First-principles data

formula & symmetry & system & method & remark & result \\
\hline
hexagonal pentatitanium trisilicide (Ti5Si3) & P6_3/mcm, No. 193 & native Ti interstitial & GGA-PBEsol & not checked against measurements; its lowest form is Ti on Si's site plus Si interstitial & E_f,eff (300 °C, stoichiometric composition) 2.45 eV; pairing energy (Ti on Si's site and Si interstitial, energy cost of separating the pair) 0.44 eV \\
tetragonal PbTiO3 & P4mm & Al on Pb's site & r2SCAN with HSE06 band edges & a further charge may be stable; this method missed its lab check & highest stable charge state 1 e; minimum stable charge state 0.00 e \\
non-crystalline HfO2 with 6.7 surface OH groups per square nanometer & - & reaction O-H* + Ru(tmm)(CO)3 → O-Ru(CO)3(tmm·H)* (Ru(tmm)(CO)3 = tricarbonyl(trimethylenemethane)ruthenium) at a full inhibitor layer of acetic acid (bound by AcOH + OH* → C2H3O2* + H2O; 6.7 per nm²), less one molecule per cell,, 1.19 nm² cell & rev-vdW-DF2//r2SCAN+rVV10 & not checked against measurements; a surface atom is drawn up, over an unknown barrier; one patch of a glass that a learned potential made & adsorbed-product state energy with respect to the isolated reactants 0.68 eV \\
polar Pca2₁ phase of ZrO2 with 6.25 cat.% Y and 6.25 cat.% Nb & - & (001) film at 0% biaxial strain, one quasi-random Zr28Y2Nb2O64 cell, single domain, axis 1 the long one and 3 along the polarization as counted from fluorite & GGA-PBEsol & not checked against measurements & stiffness matrix element C44 79 GPa; stiffness matrix element C55 80 GPa; stiffness matrix element C66 116 GPa \\
c-boron nitride & - & substitutional Na impurity at the B site, charge -2 & r2SCAN + T-matrix & not checked against measurements; the defect's scattering is probably a little low; a weak resonance can come from the cell's size & resonant frequency of phonon–defect scattering 7.7 THz \\
Rh + Au system (two neutral atoms in free space) & - & lowest electronic state found, relative to the separate atoms & scalar-relativistic MP2 & not checked against measurements & E_int at R = 1.5 Å 27.21 eV; E_int at R = 1.6 Å 16.29 eV; E_int at R = 1.8 Å 5.048 eV; E_int at R = 2 Å 0.313 eV; E_int at R = 2.2 Å -1.781 eV; E_int at R = 2.4 Å -2.394 eV \\
the aqueous cleavage of the Si-O bond of SiH(SiH3)2-OH (a cluster model of silicon) by HF & - & 3 further explicit waters, etchant at 1 mol/L, associative path & DLPNO-CCSD(T)/CBS//B3LYP-D4 plus ωB97M-V/SMD solvation & this method missed its lab check; the change with temperature is unreliable & log₁₀(k_TST/s⁻¹) per bond (80 °C, [etchant] = 1 M) 0.2 \\
amorphous InGaZnO4 & - & O atom (bonded to 2 In and 2 Zn; 3.04 Å from the defect) at an O vacancy holding one H (charge +1; as H on metal; the missing O was bonded to 1 In and 2 Ga; nearest metals Ga at 1.9 Å, Ga at 2.1 Å, In at 2.3 Å, Zn at 2.8 Å and Zn at 3.1 Å) & r²SCAN & such values missed their lab check; a learned potential made the glass; includes a lasting rearrangement of the glass & ¹⁷O NMR quadrupolar coupling parameter C_Q 1.58 MHz; quadrupolar asymmetry parameter ηQ 0.37 \\
bond scission of adsorbed CH3CH2OH that gives CH2CH2OH* and H* on copper (111) & - & - & harmonic transition-state theory on r2SCAN+rVV10//rev-vdW-DF2 & the same calculation in rev-vdW-DF2 missed its lab check on barriers & log10 of the forward rate coefficient in s⁻¹ at 200 °C -1.1; log10 of the forward rate coefficient in s⁻¹ at 300 °C 1.1; log10 of the forward rate coefficient in s⁻¹ at 400 °C 2.7; log10(k_rev/s⁻¹) at 300 °C, per site at unit coverages 6.5; log10 of the reaction probability per gas-surface collision at 300 °C -9.4 \\
SiH2Cl2 adsorbate on a clean bixbyite In2O3(111) slab & - & coverage 0.56 per nm², intact & RPBE-D3//r2SCAN+rVV10 & not checked against measurements; at best metastable, as a reacted form is lower in r2SCAN+rVV10 & E_ads (negative for stable adsorption) -0.55 eV \\
Cl-decorated interface (7.1 Cl/nm²) between two (110)-oriented C11b MoSi2 crystals & - & listed from the bottom up, close-packed rows parallel & RPBE & the same calculation in r2SCAN missed its lab check; an idealized interface; a small or negative work is unsure & interface-stack work of separation, weakest plane 0.14 J/m2 \\
cubic rhodium metal (Rh) & Fm-3m, No. 225 & type-B ledge (close-packed, with a triangular microfacet as its riser) on the (111)-oriented surface, unreconstructed, one layer high, from the vicinal (553) surface with terraces 10.0 Å wide & RPBE on rescaled PBEsol geometries & the same calculation in r2SCAN+rVV10 missed its lab check & step energy per repeat unit along the edge 404 meV; step line energy 148.5 meV/Å \\